Simulation summary

## a-Si3N4 with 4.3 NH2 sites/nm² and 4.3 NH sites/nm², band of the symmetric N-C stretch of CH3 bonded to N (mixed with the rock of CH3 bonded to N; the higher in wavenumber of 2 such; 2 modes per cell) at the reacting site after the step N-H* + Hf(NMe2)4 → N-Hf(NMe2)3* + HNMe2, 1.2 nm² supercell
r²SCAN+rVV10 results
remark: such values missed their lab check in r2SCAN+rVV10; one small patch, and a learned potential made the glass; the product may have lower forms
intensity-weighted ⟨ν̃_harm⟩: 972 cm-1
harmonic frequency of the deuterated isotopologue (D replacing H): 839 cm-1

## interstitial H near the GeO2/Ge(110) interface, 1.3 Å deep in the amorphous GeO2 measured from interface #2, number of O bonds 1 for charge +1 e and 1 for charge -1 e
HSE06 results
remark: one site in one model; one charge is only metastable; the H stays a proton, with its electrons on the stack's own atoms; its depth differs with its charge; this method missed its lab check; includes rebonding
ΔQ (+1/-1): 11.1 amu^½ Å

## bare (1-102) surface of α-Al2O3, Cl atom (bonded to Hf, and to Al of the surface; one of 3 alike) of intact adsorbed HfCl4, adsorption density 0.82 nm⁻²
PBEsol ΔSCF on r²SCAN+rVV10 geometries results
remark: its lab check passed, but had no case like this
Cl 2p3/2 BE (vs. E_vac of the adsorbate-free surface, one-point calibration to experiment): 204.39 eV

## the reaction CH3OH* → CH2OH* + H* on Rh(211) precovered with 9.4 CO per nm², 1.07 nm² cell
r²SCAN+rVV10//rev-vdW-DF2 results
remark: the same calculation in rev-vdW-DF2 missed its lab check on clean surfaces' barriers; the barrier may be far too high, as the path may not begin at the reactant's lowest pose; any barrier to entering the layer is left out; the slab's lower magnetic state isn't used
ETS relative to the gas-phase reactant: 0.04 eV

## Fe (#229), (100) cleavage with Sb replacing Fe atoms at the fracture plane, antimony sheet concentration 3.22/nm², equivalent to 1 in every 4 primitive planar cells, neutral supercell, split at an interlayer distance of 1.39 Å
PBEsol results
maximum local magnetic moment at a rigid opening of 0.25 Å: 2.52 μB
maximum local magnetic moment at a rigid opening of 0.45 Å: 2.60 μB
maximum local magnetic moment at a rigid opening of 0.59 Å: 2.63 μB
maximum local magnetic moment at a rigid opening of 0.65 Å: 2.64 μB
maximum local magnetic moment at a rigid opening of 0.9 Å: 2.69 μB
maximum local magnetic moment at a rigid opening of 1.4 Å: 2.83 μB

## NiSi deposited by thermal ALD on Ni/Si-terminated NiSi(010) (axes b < a < c), Ni(CH2CHCH2)Cp then Si2H6, doses: 10 Pa for 2 s then 100 Pa for 10 s, with 5 s purges
a mean-field microkinetic model on RPBE//rev-vdW-DF2 (worse than guessing on published processes) results
remark: this model missed its lab check; growth from the precursor alone may be false; the precursor already loosens a ligand as it lands; the model has no sink for the precursor's carbon, so any that stays limits growth; saturation is unsure, as dense layers rebuild the surface; unlimited, CVD-like growth from an endless supply of gas, off the film's composition, with solid C favoured; the amount may depend on the film's assumed reach
net growth per cycle of nickel at a deposition temperature of 400 °C: 8.0 atoms/nm²
net growth per cycle of silicon at a deposition temperature of 400 °C: 16 atoms/nm²

## a-InGaZnO (In:Ga:Zn = 3:2:1), O atom (bonded to 2 In, 1 Ga and 1 Zn; 2.89 Å from the defect) at an O vacancy (charge +2; the missing O was bonded to 3 In and 1 Zn; nearest metals In at 2.3 Å, In at 2.3 Å, Zn at 2.5 Å, In at 2.5 Å and Ga at 3.4 Å)
HSE06 on r²SCAN geometries results
remark: such values missed their lab check; a learned potential made the glass; includes a lasting rearrangement of the glass
¹⁷O quadrupolar coupling constant C_Q: 2.99 MHz

## adsorbate-free β-Ga2O3(010), Si atom (in C3H9Si; bonded to 3 C, and to O of the surface) of reacted SiHMe3 (split into C3H9Si (on O) and H (on Ga)), adsorption density 0.73 nm⁻²
PBEsol ΔSCF on r²SCAN+rVV10 geometries results
remark: its lab check passed, but had no case like this; the surface is metastable, as it has a lower form; other products may be lower
Si 2p3/2 BE (vs. E_vac of the adsorbate-free surface, one-point calibration to experiment): 106.52 eV

## amorphous In-Ga-O with In:Ga = 1:1, O atom (bonded to 1 In and 2 Ga; 2.96 Å from the defect) at interstitial H (charge -1; as a hydroxyl; nearest metals Ga at 2.4 Å, In at 2.7 Å, In at 2.8 Å, Ga at 3.0 Å and Ga at 3.1 Å)
HSE06 on r²SCAN geometries results
remark: such values missed their lab check; a learned potential made the glass; it may ionize in a larger cell; metals trap two of the electrons, and in HSE06 such forms are almost never as stable as charge +1
¹⁷O quadrupolar coupling constant C_Q: 4.50 MHz

## HfZrO4 (Pc), F on O's site next to W on Hf's site, polar orthorhombic phase, Hf and Zr in alternate (001) planes, charge +1, spin 1, on the O site with 2 Hf and 1 Zr at a mean 2.11 Å, about C1 symmetry, nucleus: Hf with 7 O at 2.03 to 2.24 Å, 3.42 Å from the atom with the most spin
DD-PBE0 on HSE06 geometries results
∫(ρ↑ − ρ↓) dV over the atom's Voronoi cell: 0.004 electrons

## initially bare 4H-SiC(11-20), after adsorbing 3.7 O per nm², 1.07 nm² cell
rev-vdW-DF2//r²SCAN+rVV10 results
remark: a lower structure may exist; a rebuilt layer, which a real surface needn't reach; r2SCAN+rVV10 missed its lab check on level shifts
vacuum level offset between the modified and unmodified surfaces (modified minus unmodified), referenced to the bulk-like region of the slab: 0.08 eV

## bixbyite In2O3, B_{In}, In site with C2 symmetry, +2 charge state, B off-center, free-carrier scattering neglected
HSE06 (partly with r²SCAN force constants) + T-matrix and Boltzmann transport results
remark: the same calculation in r2SCAN missed its lab check on dopants that give free carriers; the defect's scattering is probably a little low
defect density threshold for 10% suppression of κph at T = 300 K: 2.4e+19 cm^-3
defect density threshold for 50% suppression of κph at T = 300 K: 4.5e+20 cm^-3

## substitutional Zn at the B site with an adjacent H adatom in a freestanding h-BN monolayer
rev-vdW-DF2 results
remark: depends on the cell's size; not checked against measurements
formation energy when neutral (from hcp Zn, H2 gas and α-B): 4.96 eV

## subsurface interstitial F under the Pd(111) surface, the most weakly bound atom of an adsorbed layer of 5.0 F atoms/nm² (3 per cell), with the others left on the surface, most stable site 2.15 to 4.3 Å deep
RPBE on rescaled rev-vdW-DF2 geometries results
remark: the same calculation in rev-vdW-DF2 missed its lab check on pure metals; a host atom moved far off its site
energy relative to adsorbed F: 2.39 eV

## Al–Gd co-doped polar o-phase Hf0.5Zr0.5O2 (Pca2_1) with Al on 3.12% and Gd on 3.12% of cation sites, compensated by vacancies on 1.56% of O sites, 0 GPa, one Hf15Zr15AlGdO63 quasirandom supercell, spatially uniform +P to −P switching, cross-plane oxygen motion through Pbcm
PBEsol results
remark: the same calculation in r2SCAN+rVV10 missed its lab check; real films switch at far lower fields
forward intrinsic coercive field (maximum-slope estimate from the switching path): 14.4 MV/cm
intrinsic switching field from the maximum slope of the energy path, backward: 14.1 MV/cm

## NiSi2 (nickel silicide) (#225), C1 fluorite lattice, fully relaxed shear along [110] on the (001) plane
r2SCAN results
stored elastic energy under 1.4% shear deformation: 0.8 meV per atom
stored elastic energy under 3.5% shear deformation: 4.9 meV per atom
stored elastic energy under 7% shear deformation: 18.0 meV per atom
stored elastic energy under 10.5% shear deformation: 38.0 meV per atom
stored elastic energy under 14% shear deformation: 63.6 meV per atom
stored elastic energy under 17.5% shear deformation: 95.0 meV per atom

## Ag interstitial in a-HfSiO4, charge state q = +1, arithmetic mean over cells
r2SCAN results
remark: a learned potential made the glass
Bader charge of silver (Ag) at the saddle point of the diffusion hop: 0.65 e
net spin moment at the transition state of migration: 0.0 μB
dNN(Ag) at the migration transition state: 2.13 Å
strain energy of the amorphous host at the migration saddle point: 0.81 eV

## dissociation of adsorbed MoO2Cl2 into adsorbed MoOCl2 and O on Al-precovered Mo(110) (14.3 Al atoms per nm²), 1.12 nm² surface supercell
optB88-vdW//rev-vdW-DF2 results
remark: the same calculation in rev-vdW-DF2 missed its lab check on clean surfaces' barriers; it may split as it lands
reaction barrier measured from the adsorbed reactant: 0.54 eV

## β-ZrF4(-111) surface, ligand transfer F* + HCOOH → HCOO* + HF, which hands HCOO to a top Zr atom (originally bonded to 6 F), surface unit cell of 1.80 nm²
HSE06-D3(BJ)//r²SCAN+rVV10 results
remark: not checked against measurements; the product has a lower form
reaction energy at infinite separation of both reactants and products: 0.57 eV
desorption energy of the volatile product: 0.22 eV

## clean (111)A surface of GaAs with 2×2 reconstruction, reaction PH3(g) → PH2* + H* (dissociative adsorption; PH2 goes to the Ga atom and H to the As atom) at two bonded surface atoms (bare Ga and bare As), surface cell area 1.66 nm²
rev-vdW-DF2//r²SCAN+rVV10 results
remark: not checked against measurements
adsorption energy prior to reaction, negative for binding: -0.42 eV
reaction energy from separated reactants to product: -0.11 eV

## aqueous reaction of H3PO4 with TiF3-NHTi(OH)3 (a model cluster for the oxidised surface of titanium nitride) that breaks the Ti–N bond, 3 extra explicit H2O, [etchant] = 1 M, incoming ligand coordinates to the metal first
ωB97M-V/SMD//B3LYP-D4 results
remark: this method missed its lab check; no saddle was found, so a constrained structure stands in for it; includes the metal's uptake of water; the metal may hold too few waters; forms with a further bridge, which can be much lower, were left out
Gibbs free energy of TS2 (Ti–N bond cleavage) relative to the separated reactants at 25 °C: -76.2 kJ mol⁻¹

## a single Ta adatom at an A step (with a square microfacet) of Cu(111)
RPBE results
remark: the same calculation in r2SCAN+rVV10 missed its lab check on metal adatoms; the adatom is metastable, as it's lower once it enters or rearranges the surface; functionals disagree on its spin
Ead at the lower side of the step edge (isolated-atom reference, negative = stable): -4.553 eV

## a single Pd adatom at a close-packed step of Nb(110)
transition-state theory on RPBE with PBEsol's prefactor results
remark: the same calculation in r2SCAN+rVV10 missed its lab check on barriers; the slab's magnetism may be an artefact
hop frequency per pathway along the bottom of the step at 25 °C: 300000 s⁻¹
hop frequency per pathway along the bottom of the step at 100 °C: 7.2e+06 s⁻¹
hop frequency per pathway along the bottom of the step at 250 °C: 2.7e+08 s⁻¹
hop frequency per pathway along the bottom of the step at 400 °C: 2e+09 s⁻¹

## Ir interstitial in a-LaAlO3, net charge 0, mean of per-cell minimum-energy sites
r2SCAN results
remark: not checked against measurements; a learned potential made the glass
solution energy relative to bulk Ir: 3.46 eV
solution energy relative to a free Ir atom: -3.64 eV